Q: What does r²SCAN give for CaCuN in P4₂/mmc?
A: The cell volume per atom is 15.2 Å³ per atom.

Task: estimate the GGA-PBE result for Li₂BeB in P2₁/m.
Answer: cell volume per atom 12.8 Å³ per atom